Simulation summary

clean Mo(110) surface, Mo(CO)6 adsorbed on a full inhibitor layer of ethanethiol (bound by EtSH → C2H5S* + ½ H2; 5.9 per nm²), 1.54 nm² cell by optB88-vdW//r2SCAN+rVV10 (remark: not checked against measurements) => non-dissociative adsorption energy (negative if bound) -0.57 eV
low-density a-InGaZnO$_4$ (ρ = 5.53 g/cm³), O atom (bonded to 2 In and 2 Ga; 3.42 Å from the defect) at an O vacancy holding one H (charge -1; as H on metal; the missing O was bonded to 2 In and 1 Ga; nearest metals In at 1.4 Å, In at 2.1 Å, Ga at 2.7 Å, Ga at 3.2 Å and Zn at 3.2 Å) by HSE06 on r2SCAN geometries (remark: such values missed their lab check; a learned potential made the glass; it may ionize in a larger cell; metals trap two of the electrons, and in HSE06 such forms are almost never as stable as charge +1) => ¹⁷O NMR quadrupolar coupling parameter C_Q -3.23 MHz
amorphous oxide with a metal composition of In:Ga:Zn = 4:2:3, Ga atom (bonded to 4 O at 1.82 to 1.89 Å), defect-free, quenched sample 3 by LAK on r2SCAN geometries (remark: such values missed their lab check; a learned potential made the glass) => ⁷¹Ga quadrupole coupling C_Q (eQV_zz/h) 17.4 MHz
gas-phase dissociative ionization e⁻ + FeCp(CO)2 → FeCp(CO)⁺ + CO + 2 e⁻ by ωB97M-V//ωB97X-D3(BJ) (remark: not checked against measurements; a ground state's spin is unsure) => thermodynamic threshold (T = 0 K) 8.11 eV
amorphous In2O3, O atom (bonded to 4 In; 3.54 Å from the defect) at interstitial H (charge +1; as a hydroxyl; nearest metals In at 2.4 Å, In at 2.4 Å, In at 2.8 Å, In at 2.9 Å and In at 3.3 Å) by HSE06 on r2SCAN geometries (remark: such values missed their lab check; a learned potential made the glass) => ¹⁷O NMR quadrupolar coupling parameter C_Q -2.33 MHz
amorphous oxide with a metal composition of In:Ga:Zn = 1:4:1, H atom (neighbours Zn at 1.77 Å (which has 5 O); nearest O at 2.33 and 2.33 Å; H at 2.25 Å) with the most spin in its sphere at an O vacancy holding two H (charge +1; as two H on metals; the missing O was bonded to 3 Ga and 1 Zn; nearest metals Ga at 1.8 Å, Ga at 2.0 Å, Ga at 2.4 Å, Zn at 2.5 Å and Ga at 3.5 Å) by r2SCAN (remark: a learned potential made the glass; the structure isn't a minimum in HSE06; this form is never the stable one in HSE06) => ¹H isotropic hyperfine coupling constant 1065 MHz, weakest principal hyperfine coupling to the hydrogen-1 nucleus 1062 MHz, ¹H hyperfine interaction along the principal axis of second-strongest coupling 1066 MHz, ¹H hyperfine coupling tensor principal component (largest in magnitude) 1067 MHz
β-silicon nitride, (O$_{\mathrm{N}}$–O$_{\mathrm{i}}$) defect complex, charge 0, spin 1/2, on the N site with 3 Si at a mean 1.73 Å, about Cs symmetry, nucleus: N with 3 Si at 1.74 Å, 2.63 Å from the atom with the most spin by r2SCAN on HSE06 geometries (remark: in a test radical the isotropic part was over 25% off the all-electron value) => ¹⁴N Fermi contact hyperfine constant 0.70 MHz, ¹⁴N anisotropic hyperfine constant b (A∥ = a + 2b) 1.13 MHz
clean TiN (100) facet, 1,3-dimethylimidazol-2-ylidene adsorbed, 1.16 nm² cell by transition-state theory on optB88-vdW//r2SCAN+rVV10 (remark: not checked against measurements) => activation energy of non-dissociative desorption at 250 °C (Arrhenius) 1.41 eV, log10 of the molecular desorption rate constant in s⁻¹ at 150 °C 0.9, log10 of the molecular desorption rate constant in s⁻¹ at 250 °C 4.1, log10 of the molecular desorption rate constant in s⁻¹ at 350 °C 6.3, log10 of the molecular desorption rate constant in s⁻¹ at 450 °C 7.8